DFT results

Task: estimate the harmonic transition-state theory on r²SCAN+rVV10//rev-vdW-DF2 result for the loss of one H atom from adsorbed Ir(CH₂CHCH₂)₃ to the Ir(111) surface, leaving Ir(CH₂CHCH₂)₂(CH₂CHCH)* and H*, at an oxygen precoverage of 7.4 atoms per nm² (1.61 nm² surface supercell) (remark: the same calculation in rev-vdW-DF2 missed its lab check on clean surfaces' barriers; the barrier may be too low, as DFT didn't follow the whole path; may be too fast, as any rise to the separated fragments isn't counted).
Answer: log10(k_1/s⁻¹), forward step, T = 200 °C 5.2, log10(k_1/s⁻¹), forward step, T = 300 °C 6.6 and log10(k_1/s⁻¹), forward step, T = 400 °C 7.6

Task: estimate the harmonic transition-state theory on RPBE//rev-vdW-DF2 result for Hf(NH₃)I₄* → Hf(NH₂)I₄* + H* on Hf/N-terminated HfN(100) (remark: a much lower path may exist).
Answer: log10(k_1/s⁻¹), forward step, T = 200 °C -4.6, log10(k_1/s⁻¹), forward step, T = 300 °C -1.7, log10(k_1/s⁻¹), forward step, T = 400 °C 0.4 and log10 k_b (s⁻¹ per site, unit coverages) at 300 °C -8.0

Q: What does harmonic transition-state theory on r²SCAN+rVV10//rev-vdW-DF2 give for the surface reaction CH₃CHCH_ads → CH₃CCH_ads + H_ads on single-crystal Rh(100) (remark: the same calculation in rev-vdW-DF2 missed its lab check on barriers)?
A: The log10(k_1/s⁻¹), forward step, T = 200 °C is 13.0, the log10(k_1/s⁻¹), forward step, T = 300 °C is 13.0, the log10(k_1/s⁻¹), forward step, T = 400 °C is 13.0 and the log10 k_b (s⁻¹ per site, unit coverages) at 300 °C is 5.0.

Task: estimate the harmonic transition-state theory on r²SCAN+rVV10//rev-vdW-DF2 result for the reaction AlH3(N(CH3)3)* → AlH3* + N(CH3)3* on Al-terminated θ-CuAl2(001) precovered with 2.2 Me-amd per nm² (1.83 nm² cell, Me-amd: N,N'-dimethylacetamidinate) (remark: the same calculation in rev-vdW-DF2 missed its lab check on clean surfaces' barriers; the layer has a lower arrangement that the search missed; the layer rearranges into a higher form than its reference, and a lower one may exist; no saddle, and the path may rise further; may be too fast, as any rise to the separated fragments isn't counted).
Answer: log10(k_1/s⁻¹), forward step, T = 200 °C 3.3, log10(k_1/s⁻¹), forward step, T = 300 °C 5.0, log10(k_1/s⁻¹), forward step, T = 400 °C 6.2 and log10(s_r) at 300 °C, with s_r the reactive sticking coefficient without blocking by the layer -2.0

Q: What does harmonic transition-state theory on rev-vdW-DF2 give for the splitting of adsorbed H₂ into 2 adsorbed hydrogen atoms on the ruthenium (0001) surface carrying 9.8 NH species per square nanometer (1.02 nm² surface supercell) (remark: this method missed its lab check on clean surfaces' barriers; the layer rearranges into a higher form than its reference, and a lower one may exist; getting through the layer probably has a higher barrier)?
A: The log10(k_1/s⁻¹), forward step, T = 200 °C is 10.4, the log10(k_1/s⁻¹), forward step, T = 300 °C is 10.5, the log10(k_1/s⁻¹), forward step, T = 400 °C is 10.5, the log10 k_b (s⁻¹ per site, unit coverages) at 300 °C is 10.2 and the log10(s_r) at 300 °C, with s_r the reactive sticking coefficient without blocking by the layer is -2.1.

Task: estimate the harmonic transition-state theory on optB88-vdW//rev-vdW-DF2 result for the reaction CoCl2* + SiCl3* → CoCl* + SiCl4* on Co/Si-terminated CoSi2(110) (remark: the same calculation in rev-vdW-DF2 missed its lab check on barriers; the saddle is only one stage's, and another may be higher; a much lower path may exist; DFT didn't follow the whole path).
Answer: log10 of the site-normalized forward rate constant in s⁻¹ at unit coverages, 200 °C -8.6, log10 of the site-normalized forward rate constant in s⁻¹ at unit coverages, 300 °C -4.8, log10 of the site-normalized forward rate constant in s⁻¹ at unit coverages, 400 °C -2.1 and log10 k_b (s⁻¹ per site, unit coverages) at 300 °C -3.7

Q: What does harmonic transition-state theory on optB88-vdW//rev-vdW-DF2 give for the reaction AlH(CH3)2* → Al(CH3)2* + H* on Al-terminated RuAl(100) precovered with 2.5 Me-amd per nm² (1.61 nm² cell, Me-amd: N,N'-dimethylacetamidinate) (remark: the same calculation in rev-vdW-DF2 missed its lab check on clean surfaces' barriers)?
A: The log10(k_1/s⁻¹), forward step, T = 200 °C is 4.2, the log10(k_1/s⁻¹), forward step, T = 300 °C is 5.8, the log10(k_1/s⁻¹), forward step, T = 400 °C is 7.0, the log10 k_b (s⁻¹ per site, unit coverages) at 300 °C is 11.0 and the log10(s_r) at 300 °C, with s_r the reactive sticking coefficient without blocking by the layer is 0.0.

Q: What does harmonic transition-state theory on rev-vdW-DF2 give for the reaction of adsorbed Si₃H₈ with adsorbed iodine to form adsorbed SiH₃SiH₂SiH₂ and adsorbed HI on Mo/Si-terminated tetragonal MoSi₂(110) (remark: this method missed its lab check on barriers; an adsorbate has partly split)?
A: The log10 of the site-normalized forward rate constant in s⁻¹ at unit coverages, 200 °C is 2.1, the log10 of the site-normalized forward rate constant in s⁻¹ at unit coverages, 300 °C is 4.0 and the log10 of the site-normalized forward rate constant in s⁻¹ at unit coverages, 400 °C is 5.4.

Q: What does harmonic transition-state theory on RPBE//rev-vdW-DF2 give for the reaction CH2CNH* → CH2CN* + H* on Al-terminated NiAl(100)?
A: The log10(k_1/s⁻¹), forward step, T = 200 °C is 0.1, the log10(k_1/s⁻¹), forward step, T = 300 °C is 2.4, the log10(k_1/s⁻¹), forward step, T = 400 °C is 4.1, the log10 k_b (s⁻¹ per site, unit coverages) at 300 °C is 0.2 and the common logarithm of the reaction probability per molecule striking the surface from the gas at 300 °C is 0.0.

Task: estimate the harmonic transition-state theory on r²SCAN+rVV10//rev-vdW-DF2 result for the reaction Sc(Me-amd)Cp2* → Sc(Me-amd)(Cp)* + (Cp)* on Al/Sc-terminated Al3Sc(111) precovered with 3.4 C2H5 per nm² (2.03 nm² cell, Me-amd: N,N'-dimethylacetamidinate) (remark: the same calculation in rev-vdW-DF2 missed its lab check on clean surfaces' barriers; may be too fast, as any rise to the separated fragments isn't counted).
Answer: log10(k_1/s⁻¹), forward step, T = 200 °C -0.6, log10(k_1/s⁻¹), forward step, T = 300 °C 1.6 and log10(k_1/s⁻¹), forward step, T = 400 °C 3.1

Task: estimate the harmonic transition-state theory on optB88-vdW//rev-vdW-DF2 result for the formation of Ta(CH₃)₂(NH₂)Cl₂* and CH₄* from Ta(CH₃)₃(NH₂)Cl₂* and H* on the nitrogen-terminated (101̄1) facet of ε-TaN (remark: the same calculation in rev-vdW-DF2 missed its lab check on barriers; a bond is so stretched that an adsorbate may be little more than its pieces; a pose with a barely broken bond is lower; the barrier may be far too high, as the path may not begin at the reactant's lowest pose; the path may not begin at the reactant's pose; no saddle, as the path falls straight to the products).
Answer: log10 of the site-normalized forward rate constant in s⁻¹ at unit coverages, 200 °C -2.6, log10 of the site-normalized forward rate constant in s⁻¹ at unit coverages, 300 °C 0.1 and log10 of the site-normalized forward rate constant in s⁻¹ at unit coverages, 400 °C 1.9

Q: What does harmonic transition-state theory on optB88-vdW//rev-vdW-DF2 give for the reaction Ru(CO)4* → Ru(CO)3* + CO* on Ru/Si-terminated CsCl-type RuSi(110) precovered with 16.5 Ru per nm² (0.97 nm² surface supercell) (remark: the same calculation in rev-vdW-DF2 missed its lab check on clean surfaces' barriers; the program warned about an electronic state; an adsorbed state may be short-lived; it may split as it lands; may be too fast, as any rise to the separated fragments isn't counted)?
A: The log10(k_1/s⁻¹), forward step, T = 200 °C is 13.0, the log10(k_1/s⁻¹), forward step, T = 300 °C is 12.9 and the log10(k_1/s⁻¹), forward step, T = 400 °C is 12.9.

Q: What does harmonic transition-state theory on RPBE//rev-vdW-DF2 give for the dissociation of adsorbed SiH₃N(CH₃)₂ into adsorbed N(CH₃)₂ and SiH₃ on Si-terminated NbSi₂(101̄2) with 6.5 preadsorbed Br atoms per nm² (1.53 nm² surface supercell) (remark: the surface itself rearranges; may be too fast, as any rise to the separated fragments isn't counted; the reactant is unbound in this method, so this means little)?
A: The log10(k_1/s⁻¹), forward step, T = 200 °C is -21.4, the log10(k_1/s⁻¹), forward step, T = 300 °C is -16.1 and the log10(k_1/s⁻¹), forward step, T = 400 °C is -12.4.

Task: estimate the harmonic transition-state theory on r²SCAN+rVV10//rev-vdW-DF2 result for the reaction Zr(CH3)2Cp2* + H* → Zr(CH3)Cp2* + CH4* on Si-terminated ZrSi2(021) (axes c < a < b) (remark: the same calculation in rev-vdW-DF2 missed its lab check on barriers).
Answer: log10 of the site-normalized forward rate constant in s⁻¹ at unit coverages, 200 °C -3.0, log10 of the site-normalized forward rate constant in s⁻¹ at unit coverages, 300 °C -0.3, log10 of the site-normalized forward rate constant in s⁻¹ at unit coverages, 400 °C 1.6 and log10 k_b (s⁻¹ per site, unit coverages) at 300 °C -4.8

Q: What does harmonic transition-state theory on optB88-vdW//rev-vdW-DF2 give for the HfSi(210) surface reaction HCHO* → HCO* + H* (Si-terminated slab, cell edges b < c < a) (remark: the same calculation in rev-vdW-DF2 missed its lab check on barriers)?
A: The log10(k_1/s⁻¹), forward step, T = 200 °C is 6.2, the log10(k_1/s⁻¹), forward step, T = 300 °C is 7.5, the log10(k_1/s⁻¹), forward step, T = 400 °C is 8.4, the log10 k_b (s⁻¹ per site, unit coverages) at 300 °C is 8.4 and the common logarithm of the reaction probability per molecule striking the surface from the gas at 300 °C is 0.0.

Q: What does harmonic transition-state theory on rev-vdW-DF2 give for the loss of one H atom from adsorbed CH₃CH(CH₃)OH to the Mo(110) surface, leaving CH₃CH(CH₃)O* and H*, at an iodine precoverage of 5.3 atoms per nm² (1.12 nm² surface supercell) (remark: this method missed its lab check on clean surfaces' barriers; may be too fast, as any rise to the separated fragments isn't counted)?
A: The log10(k_1/s⁻¹), forward step, T = 200 °C is 9.4, the log10(k_1/s⁻¹), forward step, T = 300 °C is 10.0 and the log10(k_1/s⁻¹), forward step, T = 400 °C is 10.4.

Task: estimate the harmonic transition-state theory on r²SCAN+rVV10//rev-vdW-DF2 result for the reaction NiI2* → NiI* + I* on Ni/Si-terminated NiSi(010) (axes b < a < c) (remark: the same calculation in rev-vdW-DF2 missed its lab check on barriers).
Answer: log10(k_1/s⁻¹), forward step, T = 200 °C 11.7, log10(k_1/s⁻¹), forward step, T = 300 °C 11.8, log10(k_1/s⁻¹), forward step, T = 400 °C 11.9 and log10 k_b (s⁻¹ per site, unit coverages) at 300 °C 9.2

Task: estimate the harmonic transition-state theory on rev-vdW-DF2 result for the reaction CFO* → CF* + O* on Pt(111) (remark: this method missed its lab check on barriers).
Answer: log10(k_1/s⁻¹), forward step, T = 200 °C -11.9, log10(k_1/s⁻¹), forward step, T = 300 °C -7.8, log10(k_1/s⁻¹), forward step, T = 400 °C -4.9 and log10 k_b (s⁻¹ per site, unit coverages) at 300 °C -2.6

Task: estimate the harmonic transition-state theory on rev-vdW-DF2 result for the elementary step Zn(Me-amd)(C₂H₅)* → Zn(Me-amd)* + C₂H₅* on the Ni(111) surface (Me-amd: N,N'-dimethylacetamidinate) (remark: this method missed its lab check on barriers; only an estimate, as no saddle converged).
Answer: log10(k_1/s⁻¹), forward step, T = 200 °C 6.5, log10(k_1/s⁻¹), forward step, T = 300 °C 7.6, log10(k_1/s⁻¹), forward step, T = 400 °C 8.4, log10 k_b (s⁻¹ per site, unit coverages) at 300 °C 7.9 and common logarithm of the reaction probability per molecule striking the surface from the gas at 300 °C 0.0

Task: estimate the harmonic transition-state theory on rev-vdW-DF2 result for Mo(NH₂)(PF₃)₅* → Mo(PF₃)₅* + NH₂* on the Mo/N-terminated β-Mo₂N(001) surface (remark: this method missed its lab check on barriers; further bonds break past the saddle).
Answer: log10(k_1/s⁻¹), forward step, T = 200 °C 7.2, log10(k_1/s⁻¹), forward step, T = 300 °C 8.2, log10(k_1/s⁻¹), forward step, T = 400 °C 8.8 and log10 k_b (s⁻¹ per site, unit coverages) at 300 °C -2.3

Task: estimate the harmonic transition-state theory on r²SCAN+rVV10//rev-vdW-DF2 result for Al(C₂H₅)(CH₃O)(ads) → Al(CH₃O)(ads) + C₂H₅(ads) on Al-terminated ZrAl3-type ZrAl₃(110) (remark: the same calculation in rev-vdW-DF2 missed its lab check on barriers).
Answer: log10(k_1/s⁻¹), forward step, T = 200 °C 2.8, log10(k_1/s⁻¹), forward step, T = 300 °C 4.4, log10(k_1/s⁻¹), forward step, T = 400 °C 5.5 and log10 k_b (s⁻¹ per site, unit coverages) at 300 °C 11.0

Task: estimate the harmonic transition-state theory on r²SCAN+rVV10//rev-vdW-DF2 result for the elementary step HI* → H* + I* on the Si-terminated TaSi₂(101̄2) surface bearing 7.9 pre-adsorbed Si per nm² (1.53 nm² surface supercell) (remark: the same calculation in rev-vdW-DF2 missed its lab check on clean surfaces' barriers).
Answer: log10(k_1/s⁻¹), forward step, T = 200 °C 11.2, log10(k_1/s⁻¹), forward step, T = 300 °C 11.3, log10(k_1/s⁻¹), forward step, T = 400 °C 11.4 and common logarithm of the reaction probability per molecule striking the surface from the gas at 300 °C -0.4

Task: estimate the harmonic transition-state theory on RPBE//rev-vdW-DF2 result for the reaction Ni(CO)* → Ni* + CO* on Si-terminated NiSi₂(111) precovered with 10.4 Si per nm² (1.15 nm² surface supercell) (remark: the surface itself rearranges).
Answer: log10(k_1/s⁻¹), forward step, T = 200 °C -2.8, log10(k_1/s⁻¹), forward step, T = 300 °C -0.1, log10(k_1/s⁻¹), forward step, T = 400 °C 1.7 and log10 k_b (s⁻¹ per site, unit coverages) at 300 °C 8.2

Task: estimate the harmonic transition-state theory on rev-vdW-DF2 result for the reaction SiH3Cl* → SiH3* + Cl* on Si-terminated C54-TiSi2(111) precovered with 1.7 C6H6 per nm² (1.82 nm² cell) (remark: this method missed its lab check on clean surfaces' barriers; a pose with a barely broken bond is lower; an adsorbed state may be short-lived; only an estimate, as no saddle converged).
Answer: log10(k_1/s⁻¹), forward step, T = 200 °C 10.8, log10(k_1/s⁻¹), forward step, T = 300 °C 11.0 and log10(k_1/s⁻¹), forward step, T = 400 °C 11.2